Simulation summary

Formula, Space group, System, Functional, Workfunction [eV]
orthorhombic Sr4Pd5P5(001) surface, Cmcm, "outermost layer Sr3Pd (out of Sr4Pd), subsurface Pd4P5", r2SCAN, 2.75
tetragonal BaNiSn3(100) surface, I4mm, "outermost layer BaNiSn3, subsurface BaNiSn3", r2SCAN, 3.61
SnGe, F-43m, "(100) surface, ending in Sn over Ge", r2SCAN, 4.40
cubic LaRhSi(111) surface, P2_13, "outermost layer half a layer of La, subsurface Si", r2SCAN, 3.81
orthorhombic Li7Sn2(010) surface, Cmmm, "outermost layer Sn, subsurface Li", r2SCAN, 3.23
tetragonal Ti5NbBi2(100) surface, P-4m2, "outermost layer half a layer of Ti, subsurface TiNbBi", r2SCAN, 3.48
G-phase Ti6Ni7Al16(100) surface, -, "outermost layer 4 Al, subsurface Ti4Ni3", r2SCAN, 4.25
Rh6Zn5Si, Immm, "(100) surface, ending in Rh6Zn5Si over Rh6Zn5Si", r2SCAN, 4.80